We ran PBEsol + Boltzmann transport with a constant mean free path on In3S4 (space group Fd-3m) (r2SCAN structure) (remark: not checked against measurements) and found that its transverse Lorentz-force magnetoresistance Δρ/ρ (mean over three axes, B × MFP = 100 T nm) is 0.26 %, its transverse Lorentz-force magnetoresistance Δρ/ρ (mean over three axes, B × MFP = 1000 T nm) is 12 %, its longitudinal orbital magnetoresistance Δρ/ρ at Bℓ = 100 T nm, averaged over three axes is 0.26 % and its longitudinal orbital magnetoresistance Δρ/ρ at Bℓ = 1000 T nm, averaged over three axes is 9.6 %. When the sigma-3 asymmetric tilt grain boundary (441)/(225) with tilt axis [1-10] in fcc Au is calculated with PBEsol + Landauer transport (remark: the same calculation in r2SCAN missed its lab check), the areal resistance is 0.120 fΩ m², the mean electron reflection probability for incidence from the (441) grain is 10.6 %, the mean electron reflection probability for incidence from the (225) grain is 8.61 % and the Landauer conductance per unit cross-sectional area is 0.7976 ×10¹⁵ S/m². When the first transition state in the aqueous cleavage of the Si-O bond of Si(OH)3-OGe(OH)3 (a cluster model of SiGe's oxide) by water (3 further explicit waters, in pure water, associative path; at this point: Si-O forms) is calculated with ωB97M-V/SMD//B3LYP-D4, the WBI of the Si–O bond to the leaving group is 0.71, the IAO charge on the central Si atom is 1.90 e, the IAO charge q(O) of the leaving atom is -0.98 e and the WBI(Si–O, forming) is 0.22. We ran RPBE//rev-vdW-DF2 on the decomposition of surface-bound CHNH to surface-bound CNH and hydrogen adatom on Rh(111) and found that its activation barrier relative to the adsorbed reactant is 0.73 eV. We ran DD-RSH-CAM on the Co(Zn) defect in wurtzite zinc(II) oxide (remark: less sure for a partly filled d or f shell; a charge may not be stable; the host's gap may be too wide; this method missed its lab check) and found that its ε(3+/1+) − E_v is 0.06 eV and its E_c − ε(3+/1+) is 3.88 eV. When Ce-doped polar orthorhombic Hf0.25Zr0.75O2 (Pca2₁) with Ce on 6.25% of cation sites (fully relaxed, single Zr23Hf7Ce2O64 SQS) is calculated with r2SCAN+rVV10, the ECN(O) is 3.4 and the average bond length l_av of O is 2.149 Å. When the reaction Ru(dmbd)(CO)3* → Ru(dmbd)(CO)2* + CO* on Ru(0001) precovered with 7.5 H per nm² (1.59 nm² cell, dmbd: 2,3-dimethylbutadiene) is calculated with harmonic transition-state theory on RPBE//rev-vdW-DF2 (remark: a ligand is bound by another atom than usual; may be too fast, as any rise to the separated fragments isn't counted), the log10 k_f(200 °C) in s⁻¹ is 13.0, the log10 k_f(300 °C) in s⁻¹ is 13.1 and the log10 k_f(400 °C) in s⁻¹ is 13.1. When CH3C(NH)NH2 adsorbed on the Al/Co termination of CoAl(110) is calculated with RPBE//rev-vdW-DF2 (remark: the same calculation in rev-vdW-DF2 missed its lab check), the adsorption energy ΔE_ads (exothermic negative) is -0.54 eV and the E_form (ref. CH4(g), NH3(g), H2(g)) is 2.65 eV. We ran r2SCAN+rVV10 on N on Sb's site in free-standing monolayer antimonene (buckled honeycomb) (remark: depends on the cell's size; such values missed their lab check) and found that its ε(0/1-) − E_v is 1.57 eV, its E_c − ε(0/1-) is -0.06 eV and its ε(0/-1) vs. vacuum is -3.50 eV. When the gas-phase reaction Hf(CH3)2Cp2 + HOSiH2OSiH2OH → Hf(OSiH2OSiH2OH)(CH3)2Cp + CpH (second reactant: a molecular model of a pair of neighbouring silanols; surface modeled: silica) is calculated with r2SCAN-D4//ωB97X-D3(BJ) (remark: not checked against measurements; a proton relay through the neighboring OH wasn't searched, and can be far lower; another of the model's groups binds in the highest saddle, which may lie too low; part of the path wasn't followed, so the barrier may be higher), the H(TS) − H(separated reactants) at 298 K on the singlet (S = 0) surface is 23.2 kJ mol⁻¹. When [MoCl2(H2O)4]⁺ in aqueous solution (octahedral, S = 3/2) is calculated with B3LYP-D4/C-PCM with no outer waters, the harmonic frequency of the highest-energy normal mode is 3788 cm-1. We ran HSE06 on r2SCAN+rVV10 geometries on Si-doped antipolar orthorhombic Pbca HfO2 with 3.12% of the cation sites occupied by Si (fully relaxed, single Hf31SiO64 SQS) (remark: not checked against measurements) and found that its energy relative to the polar o-phase (Pca2_1) is 2.0 meV per formula unit. We ran r2SCAN ΔSCF on r2SCAN+rVV10 geometries on a surface Si atom (bonded to 2 Si, and to O and Mo of the adsorbate; 0.1 Å above the adsorbate-free surface's top heavy atom) beside reacted MoO2Cl2 (split into Cl2HMoO (with H from the slab, on Si) and O (on Si)) on Si(100)-(2×1), with one H on each dimer atom (coverage 0.85 per nm²) (remark: its lab check passed, but had no case like this; other products may be lower) and found that its binding energy E_b of the silicon 2p3/2 level with respect to the vacuum level of the surface without adsorbates (calibrated to one measured line) is 104.98 eV, its ΔE_B(Si 2p3/2) relative to the substrate line is 1.13 eV, its initial-state component of the Si 2p3/2 binding energy shift with respect to the substrate line is 0.76 eV and its core-hole screening contribution to the Si 2p3/2 BE shift relative to the substrate signal is 0.37 eV. When the initial uptake of MoCl5 after the inhibitor benzotriazole (100 Pa; a layer with a one-molecule gap in each cell wherever it stays) on adsorbate-free TiN(100) paired with non-crystalline SiO2 bearing 4.1 OH per square nanometre (precursor partial pressure 10 Pa) is calculated with transition-state theory on r2SCAN+rVV10 (no better than guessing on published processes) (remark: this method missed its lab check on sticking probabilities; first steps on ideal surfaces, not a film's selectivity; one patch of a glass that a learned potential made; the slab has a lower form; this approach missed its lab check on selectivity; uptake on SiO2 may be too low; uptake on TiN(100) is rough), the lg of the uptake rate on TiN(100) relative to that on SiO2, at 250 °C is -4.7 and the lg of the uptake rate on TiN(100) relative to that on SiO2, at 400 °C is -3.7. We ran PBEsol on Ir2 cluster adsorbed on the clean (-111) surface of monoclinic HfO2 (lowest-energy geometry found, no chemical reaction with the support) (remark: the same calculation in r2SCAN+rVV10 missed its lab check; rests on an intact structure that is metastable against reacting with the surface) and found that its cluster binding energy per atom vs. separated adatoms on the surface (positive = bound) is 1.33 eV, its binding energy of one atom to the rest of the adsorbed cluster, relative to an isolated adatom (positive if bound) is 2.66 eV, its E_form per atom (vs. bulk metal) is 3.53 eV and its per-atom atomisation energy of the adsorbed cluster into gas-phase atoms, leaving the clean slab is 4.84 eV. When an H atom (neighbours Ga at 1.57 Å (which has 3 O); nearest O at 2.37 and 2.68 Å) at interstitial H (charge -1; as H on metal; nearest metals Ga at 1.6 Å, Ga at 2.3 Å, In at 2.5 Å, Ga at 3.0 Å and Ga at 3.2 Å) in amorphous InGaZnO4 (cooled at 270 K/ps) is calculated with HSE06 on r2SCAN geometries (remark: such values missed their lab check, which had only other elements; a learned potential made the glass; usually not the lowest form at this charge), the ²H quadrupole coupling C_Q (eQV_zz/h) is 0.074 MHz and the EFG asymmetry parameter η is 0.17. We ran ωB97M(2) with measured sublimation enthalpies and rev-vdW-DF2's formation energy of the solid on the reaction NiCp2(g) + SiH3CH3(g) → NiSi(s) + 2 CpH(g) + 1/2 C2H4(g) + H2(g) (remark: the same calculation in ωB97M-V missed its lab check) and found that its heat of reaction at 298 K (ΔH) is -0.12 eV. When one titanium atom incorporated on the tantalum sublattice of Al3Ta at 1.3 Å below the aluminum-terminated (110) face is calculated with RPBE on rescaled rev-vdW-DF2 geometries (remark: the same calculation in rev-vdW-DF2 missed its lab check on pure metals), the substitutional formation energy E_form (Ti supplied by solid titanium, Ta removed to solid tantalum) is -0.36 eV and the segregation energy relative to the equivalent site 4.0 Å below the surface (negative if this site is favored) is -0.07 eV. When gaseous Co(CO)(NO)(PF3) (name: carbonyl(nitrosyl)(trifluorophosphine)cobalt) is calculated with PBE0-D3(BJ)//ωB97X-D3(BJ) (remark: not checked against measurements), the VIE is 8.11 eV, the ionization energy (adiabatic) is 7.53 eV, the electron affinity (vertical) is 1.35 eV, the EA (adiabatic) is 1.93 eV and the vertical electron detachment energy of the anion is 2.40 eV. We ran LAK on r2SCAN geometries on an In atom (neighbours O at 2.03, 2.14, 2.14 and 2.23 Å; H at 1.86 Å; nearest metal Ga at 3.12 Å; 1.86 Å from the defect) at an O vacancy holding one H (charge +1; as H on metal; the missing O was bonded to 3 In; nearest metals In at 2.0 Å, In at 2.2 Å, In at 2.2 Å, Ga at 3.0 Å and Zn at 3.1 Å) in amorphous In-Ga-Zn-O (In:Ga:Zn = 4:2:3) (remark: such values missed their lab check, which had only other elements; a learned potential made the glass) and found that its ¹¹⁵In quadrupole coupling C_Q (eQV_zz/h) is 238 MHz and its EFG asymmetry parameter η is 0.62. When the Na(Mo) defect in molybdenum disilicide (space group No. 139) (chemical-potential range limited by precipitation of the pure elements or by vacancies forming spontaneously, without other compounds as competing phases) is calculated with RPBE on r2SCAN geometries (remark: not checked against measurements; may not be converged with the cell's size), the solution energy of Na under Mo-rich conditions, relative to bulk Na is 4.74 eV and the solution energy of Na under Si-rich conditions, relative to bulk Na is 3.36 eV. We ran a collision-limit estimate on ωB97M-V//PBE0-D3(BJ) on the gas-phase reaction Sn(Me-amd)2 → Sn(Me-amd) + Me-amd (Me-amd: N,N'-dimethylacetamidinato) (remark: not checked against measurements) and found that its upper limit of log10 k∞ (k∞ in s⁻¹) at 200 °C is -13.4, its upper limit of log10 k∞ (k∞ in s⁻¹) at 300 °C is -7.5 and its upper limit of log10 k∞ (k∞ in s⁻¹) at 400 °C is -3.4. We ran r2SCAN-D4//ωB97X-D3(BJ) on the gas-phase EI fragmentation GaBrI + e⁻ → [GaBr]⁺ + I + 2e⁻ (remark: not checked against measurements) and found that its thermochemical threshold E_th(0 K) is 10.72 eV. When gaseous IrCp(PH3) (name: (cyclopentadienyl)(phosphine)iridium) is calculated with ωB97M-V without VV10//ωB97X-D3(BJ) (remark: not checked against measurements), the rotationally averaged electronic polarisability in the static limit is 18.3 Å^3.